First-principles data

formula, space group, functional, result
CuInBi, F-43m, r2SCAN, L* (CIELAB colour) 89; a* (CIELAB colour) -1; CIELAB b* 4; C* 4
SrMnN2, Cmce, r2SCAN, magnetic moment 0.00 Bohr magnetons per atom
BaCa3S4, P6_3/mmc, r²SCAN+rVV10, electron eff. mass (ab plane) 0.62 m_e; c-axis electron effective mass 0.50 m_e
BiCdSe2Cl, C2/m, r²SCAN+rVV10, centroid of the occupied Se 4p PDOS (E_VBM = 0) -2.12 eV; 3p-projected electron count per Cl site in the occupied bands 5.7; centroid of the occupied Cl 3p PDOS (E_VBM = 0) -2.53 eV